Computed values

The (010) face of MnFe₂Co₃ [Cmmm] (4.0 Å film) was studied in HSE06 (remark: doubtful: the cells may be in different spin or electronic states, so their differences needn't come from the stated change), where its DOS within ~0.2 eV of E_F equals 0.244 states/eV per atom and its spin polarization near the Fermi level equals -14.89 %.
Within HSE06, the (010) face of Au₆In₂Sn [C2/m] (8.0 Å film) (remark: doubtful) is found to have a DOS within ~0.2 eV of E_F of 0.276 states/eV per atom.
The (112̄0) face of AuAg [P6̄m2] (4.3 Å film) was studied in r2SCAN+rVV10, where its DOS within ~0.2 eV of E_F equals 0.244 states/eV per atom.
The (101̄0) face of WNi₂ [P6/mmm] (7.0 Å film) was studied in HISS, where its DOS within ~0.2 eV of E_F equals 0.653 states/eV per atom.
Within HSE06, ScAuAgGa [F4̄3m] is found to have a DOS within ~0.2 eV of E_F of 0.283 states/eV per atom and an average Fermi velocity of 7.853 10⁵ m/s.
The (101̄0) face of Y₂Pt₃Cu [P6₃/mmc] (4.7 Å film) was studied in HISS, where its DOS within ~0.2 eV of E_F equals 0.517 states/eV per atom.
Within r2SCAN+D3(BJ), the (100) face of CuInSn [P4/nmm] (11.2 Å film) (remark: doubtful) is found to have a DOS within ~0.2 eV of E_F of 0.423 states/eV per atom.
The (100) face of RhPt₃ [I4/mmm] (7.8 Å film) was studied in r2SCAN, where its DOS within ~0.2 eV of E_F equals 1.562 states/eV per atom.
The (110) surface of Hf2Se3 [P21/m] (12.7 Å film) was studied in LDA, where its DOS within ~0.2 eV of E_F equals 0.461 states/eV per atom.
CuSnSb [P3m1] was studied in r2SCAN, where its DOS within ~0.2 eV of E_F equals 0.369 states/eV per atom and its average Fermi velocity equals 9.541 10⁵ m/s.
Within HISS, Sc₄GaC₂Bi [P6̄m2] is found to have a DOS within ~0.2 eV of E_F of 0.169 states/eV per atom.
Ir₂CuZn [P4mm] was studied in BEEF-vdW, where its DOS within ~0.2 eV of E_F equals 0.765 states/eV per atom and its average Fermi velocity equals 3.534 10⁵ m/s.
Within HSE06, the (110) face of Ru₂Co₃ [Immm] (8.4 Å film) (remark: doubtful: the cells may be in different spin or electronic states, so their differences needn't come from the stated change) is found to have a DOS within ~0.2 eV of E_F of 0.398 states/eV per atom, a spin polarization near the Fermi level of 2.45 % and a largest on-site spin moment of 2.205 Bohr magnetons.
Within HSE06, Ca₂PtAs₂ [C2/m] is found to have a DOS within ~0.2 eV of E_F of 0.202 states/eV per atom.
A (101) film of RhAu4 (about 10 Å thick ({531} on the underlying cubic axes), with Cu for the outermost Au) was studied in HSE06 (remark: doubtful), where its DOS within ~0.2 eV of E_F equals 0.352 states/eV per atom.
Within r2SCAN+SOC, the (110) face of Pd₅Au₄Bi [P4/mmm] (9.5 Å film) is found to have a DOS within ~0.2 eV of E_F of 0.524 states/eV per atom.